First-principles data

Formula, System, Theory, Remark, Hf 4f7/2 chemical shift referenced to the substrate's own Hf 4f7/2 line [eV], ΔBE_initial(Hf 4f7/2) vs. substrate peak [eV], Final-state term of ΔEB(Hf 4f7/2) relative to the substrate peak [eV]
"HfO₂(1̄11) (monoclinic, hydroxylated, 2.3 terminal OH + 2.3 bridging OH + 2.3 H₂O per nm²)", "surface Hf atom (bonded to 6 O, and to O of the adsorbate; 1.9 Å below the adsorbate-free surface's top heavy atom) beside the adsorbed product of the step O-H* + Ti(OiPr)4 → O-Ti(OiPr)3* + iPrOH, adsorbate coverage of 0.76 per nm²", r2SCAN ΔSCF on r2SCAN+rVV10 geometries, "its lab check passed, but had no case like this; the product may have lower forms; less sure for a transition metal in a compound", 0.07, 0.01, 0.06